Mg48Si34O85(OH)62 (Pm): theory against experiment

### Formation energy
| source | value | notes |
|---|---|---|
| r2SCAN+D4 | -2.488 eV/atom | calculated |
| PBE0 | -2.37 eV/atom | calculated |
| hybrid DFT (HSE06) | -2.363 eV/atom | calculated |
| r2SCAN+D3 | -2.485 eV/atom | calculated |
| RPBE | -2.119 eV/atom | calculated |
| r2SCAN0 | -2.507 eV/atom | calculated |
| r2SCANh | -2.478 eV/atom | calculated |
| DFT (r2SCAN) | -2.456 eV/atom | calculated |
| DFT (LDA) | -2.575 eV/atom | calculated |
| revPBE | -2.126 eV/atom | calculated |
| B3LYP | -2.467 eV/atom | calculated |
| DFT (PBE) | -2.258 eV/atom | calculated |
| r2SCAN+rVV10 | -2.492 eV/atom | calculated |
| revPBE+D3 | -2.233 eV/atom | calculated |
| expt. | -70905 kJ/mol, or -2.5254 eV/atom | formation enthalpy, antigorite, 298 K, natural sample B, slight iron content, drop solution calorimetry |
| expt. | -71364 kJ/mol, or -2.5417 eV/atom | formation enthalpy, antigorite, 298.15 K |
| expt. | -70942 kJ/mol, or -2.5267 eV/atom | formation enthalpy, antigorite, 298 K, natural sample A, slight iron content, drop solution calorimetry |
| expt. | -71425 kJ/mol, or -2.5439 eV/atom | formation enthalpy, antigorite, 298.15 K |